| formula | space group | system | lab value | method | remark | mean hole mass in HSE06 [mₑ] |
|---|---|---|---|---|---|---|
| Ti8O13 | No. 148 | - | - | HSE06 with spin-orbit coupling where it matters, averaged at 300 K, over all directions | - | 0.83 |
| ordered Mg0.5Cd0.5SiP2 | No. 82 | - | - | HSE06 with spin-orbit coupling where it matters, averaged at 300 K, over all directions | - | 0.57 |
| MgZn3O4 | Cm | - | - | HSE06 with spin-orbit coupling where it matters, averaged at 300 K, over all directions | - | 2.14 |
| Sr3Ga2As4 | No. 15 | - | - | HSE06 with spin-orbit coupling where it matters, averaged at 300 K, over all directions | - | 0.31 |
| Ba2PrGaSe5 | No. 36 | - | - | HSE06 with spin-orbit coupling where it matters, averaged at 300 K | without spin-orbit coupling | 0.69 |
| ZnAlAsSe | R3m | - | - | HSE06 with spin-orbit coupling where it matters, averaged at 300 K, over all directions | - | 0.50 |
| Nb2PS10 | No. 18 | - | - | HSE06 with spin-orbit coupling where it matters, averaged at 300 K | - | 2.77 |
| Cu6SnWS8 | No. 216 | - | - | HSE06 with spin-orbit coupling where it matters, averaged at 300 K, over all directions | - | 1.13 |
| Hf3SnO8 | No. 3 | carriers: holes | - | HSE06 with spin-orbit coupling where it matters, averaged at 300 K, over all directions | - | 3.49 |
| zinc-blende ZnTe | - | carriers: holes | hole mass = 0.65 m_e (298 K) | HSE06 with spin-orbit coupling where it matters, averaged at 300 K | - | 0.47 |
| ordered In0.125Ga0.875N | No. 8 | - | - | HSE06 with spin-orbit coupling where it matters, averaged at 300 K, over all directions | - | 1.63 |
| BiSbTeSe2 | R3m | - | - | HSE06 with spin-orbit coupling where it matters, averaged at 300 K, over all directions | - | 0.16 |
| BiSbSe3 | No. 62 | - | - | HSE06 with spin-orbit coupling where it matters, averaged at 300 K, over all directions | - | 1.29 |
| ZnAlON | No. 26 | - | - | HSE06 with spin-orbit coupling where it matters, averaged at 300 K, over all directions | - | 1.09 |
| MgBeTe2 | I-42d | - | - | HSE06 with spin-orbit coupling where it matters, averaged at 300 K, over all directions | - | 0.62 |
| In3VO7 | No. 63 | - | - | HSE06 with spin-orbit coupling where it matters, averaged at 300 K, over all directions | - | 1.57 |
| Ag2In2Se3S | C2 | - | - | HSE06 with spin-orbit coupling where it matters, averaged at 300 K, over all directions | - | 0.57 |
| Ag2BeSnS4 | No. 121 | - | - | HSE06 with spin-orbit coupling where it matters, averaged at 300 K, over all directions | - | 0.91 |
| AgInSeS | No. 9 | carriers: holes | - | HSE06 with spin-orbit coupling where it matters, averaged at 300 K, over all directions | - | 0.64 |
| AgOF | No. 2 | - | - | HSE06 with spin-orbit coupling where it matters, averaged at 300 K, over all directions | without spin-orbit coupling | 1.31 |
| chalcopyrite copper aluminium disulphide | No. 122 | - | hole mass = 1.1 m_e (single crystal, heavy holes, topmost valence band V1, from exciton translation mass 1.0-1.3, exciton reflectivity analysis) | HSE06 with spin-orbit coupling where it matters, averaged at 300 K, over all directions | - | 1.27 |
| Ga3BN4 | No. 8 | - | - | HSE06 with spin-orbit coupling where it matters, averaged at 300 K, over all directions | - | 0.76 |
| Ga4GeSb2Te | No. 121 | carriers: holes | - | HSE06 with spin-orbit coupling where it matters, averaged at 300 K, over all directions | - | 0.28 |
| Mg3TeO6 | R-3 | carriers: holes | - | HSE06 with spin-orbit coupling where it matters, averaged at 300 K, over all directions | - | 5.75 |
| Cu3VSe2S2 | No. 35 | - | - | HSE06 with spin-orbit coupling where it matters, averaged at 300 K, over all directions | - | 0.73 |
| ZnInAsSe | No. 160 | - | - | HSE06 with spin-orbit coupling where it matters, averaged at 300 K, over all directions | - | 0.28 |
| AgRhS2 | P21/m | - | - | HSE06 with spin-orbit coupling where it matters, averaged at 300 K, over all directions | - | 1.94 |
| Ba2VN3 | No. 64 | - | - | HSE06 with spin-orbit coupling where it matters, averaged at 300 K, over all directions | - | 1.64 |